First-principles data

1. reaction Ru(Me-amd)2(CO)2* → Ru(Me-amd)(CO)2* + Me-amd* on Ru(10-15) precovered with 5.9 CH3 per nm², 1.69 nm² cell, Me-amd: N,N'-dimethylacetamidinate: r2SCAN+rVV10//rev-vdW-DF2 (remark: the same calculation in rev-vdW-DF2 missed its lab check on clean surfaces' barriers; the layer rearranges into a higher form than its reference, and a lower one may exist; the search may have missed a lower arrangement of the layer) activation energy from the adsorbed reactant 0.10 eV, transition-state level on the energy profile, with the gas-phase reactant as zero -2.56 eV, change in transition-state energy from the clean surface, with both energies relative to the gas 3.76 eV
2. CH2C(O)O(ads) → CHC(O)O(ads) + H(ads) on the Rh(100) surface: optB88-vdW//rev-vdW-DF2 (remark: the same calculation in rev-vdW-DF2 missed its lab check) activation energy from the adsorbed reactant 0.83 eV
3. Ir(hfac)(CO)2* → Ir(CF3C(O)CC(CF3)O)(CO)2* + H* on Ir(211) at 7.7 NH per nm² precoverage, 1.82 nm² cell, hfac: hexafluoroacetylacetonate: optB88-vdW//rev-vdW-DF2 (remark: the same calculation in rev-vdW-DF2 missed its lab check on clean surfaces' barriers; an adsorbed state may be short-lived; it may split as it lands; the barrier may be far too high, as the path may not begin at the reactant's lowest pose) activation energy from the adsorbed reactant 1.66 eV
4. scission of surface-bound (CH3)2NNH2 into surface-bound N(CH3)2 and NH2 on Mo(110) predosed with Br to 5.3 atoms/nm², slab cell with a surface area of 1.12 nm²: r2SCAN+rVV10//rev-vdW-DF2 (remark: the same calculation in rev-vdW-DF2 missed its lab check on clean surfaces' barriers; the layer rearranges into a higher form than its reference, and a lower one may exist) activation energy from the adsorbed reactant 0.51 eV, change in transition-state energy from the clean surface, with both energies relative to the gas 0.79 eV